Simulation summary

Zr2GaSi2 (C2/c) by PBEsol => V/N 16.6 Å^3/atom
In3GaAlP5 (Imm2) by PBEsol => V/N 23.2 Å^3/atom
GaAl4AsSb4 (R3m), biaxially strained by -3% in the (0001) plane by HSE06 => V/N 26.8 Å^3/atom
HfTaGaC (P-3m1) by HSE06 => V/N 15.2 Å^3/atom